First-principles data

gaseous VO2F, name: fluorodioxovanadium by r2SCAN-D4//ωB97X-D3(BJ) (remark: not checked against measurements; the double hybrid and the other functionals disagree) -> vertical ionization potential 11.59 eV, adiabatic IP 11.11 eV, vertical detachment energy (VDE) of the anion 2.88 eV
gaseous [LiBr]2, name: lithium bromide dimer by ωB97M-V//ωB97X-D3(BJ) (remark: not checked against measurements) -> vertical ionization potential 9.97 eV, adiabatic IP 8.90 eV, EA_vert 0.02 eV, adiabatic EA with rearrangement of the anion 0.09 eV, VDE of the rearranged anion 1.30 eV
gaseous TeH(CF3), name: hydrido(trifluoromethyl)tellurium by CCSD(T)//ωB97X-D3(BJ) (remark: not checked against measurements) -> vertical ionization potential 9.41 eV, adiabatic IP 9.24 eV, electron affinity (adiabatic) 0.64 eV, vertical detachment energy (VDE) of the anion 1.74 eV
gaseous TeMe(vinyl), name: methyl(vinyl)tellurium by ωB97M-V//ωB97X-D3(BJ) (remark: not checked against measurements) -> vertical ionization potential 7.75 eV, adiabatic IP 7.69 eV
gaseous RuI, name: ruthenium monoiodide by B2GP-PLYP-D3(BJ)//ωB97X-D3(BJ) (remark: not checked against measurements) -> vertical ionization potential 7.80 eV, adiabatic IP 7.79 eV, electron affinity (adiabatic) 1.55 eV
gaseous MoO2Br, name: bromodioxomolybdenum by ωB97M-V//ωB97X-D3(BJ) (remark: not checked against measurements) -> vertical ionization potential 9.60 eV, adiabatic IP 9.31 eV
gaseous TeCl(NMe2), name: chloro(dimethylamido)tellurium by CCSD(T)//ωB97X-D3(BJ) (remark: not checked against measurements) -> vertical ionization potential 8.31 eV, adiabatic IP 7.90 eV, EA_vert 0.20 eV, electron affinity (adiabatic) 1.46 eV, vertical detachment energy (VDE) of the anion 2.83 eV
gaseous WCl3Br, name: bromotrichlorotungsten by ωB97M-V//ωB97X-D3(BJ) (remark: not checked against measurements) -> vertical ionization potential 8.41 eV, adiabatic IP 8.18 eV, EA_vert 1.72 eV, electron affinity (adiabatic) 2.34 eV, vertical detachment energy (VDE) of the anion 2.95 eV
gaseous CHF2OCH3, name: difluoromethyl methyl ether by ωB97M-V//ωB97X-D3(BJ) -> vertical ionization potential 11.72 eV, adiabatic IP 10.95 eV
gaseous CoCp(CO), name: carbonyl(cyclopentadienyl)cobalt by r2SCAN-D4//ωB97X-D3(BJ) -> vertical ionization potential 7.57 eV
gaseous Si(CF3)Cl3, name: trichloro(trifluoromethyl)silane by B2GP-PLYP-D3(BJ)//ωB97X-D3(BJ) (remark: not checked against measurements) -> vertical ionization potential 12.02 eV, adiabatic IP 10.84 eV, vertical detachment energy (VDE) of the anion 2.93 eV
gaseous Ga(iPr)2, name: diisopropylgallium by r2SCAN-D4//ωB97X-D3(BJ) (remark: not checked against measurements) -> vertical ionization potential 6.60 eV, adiabatic IP 5.72 eV, EA_vert 0.63 eV, electron affinity (adiabatic) 1.03 eV, vertical detachment energy (VDE) of the anion 1.26 eV